Calculated properties

crystal, space group, case, method, cell volume per atom [Å3/atom]
In3Se2S, "Cm, #8", -, PBE+D3(BJ), 28.3
Ni2GeSi, Pmn21, -2% uniaxial strain along [100], PET-OMAD-S (machine-learned potential), 12.4
ZrHfCN, "P3m1, #156", -, r2SCAN meta-GGA, 12.3
CoAg, Fdd2, -, DFT (PBE), 14.5
NbBiLi2O6, "R-3, #148", P = 2 GPa, DFT (PBE), 11.4
CSi3, "P3m1, #156", -, DFT-LDA, 14.1
PdNi3Ge2Si2, Pm, at 5 GPa, CHGNet 0.3.0 (machine-learned potential), 13.2
TlAsGe2N4, "I-4, #82", -, MACE-MPA-0 (machine-learned potential), 14.3